formula; symmetry; case; functional; remark; average first-shell bond length around the Ga site [Å]
GaAlO3; Cm; -; DFT (PBE); -; 1.950
Ga3Ge2; P4/mbm; -; r2SCAN meta-GGA; doubtful; 2.849
Ga2Ge2Se2S3; P3m1; in the unit cell of Sc2Ge2Se2S3; rev-vdW-DF2; doubtful: the result may have an error that comes from the set-up or the analysis; 2.584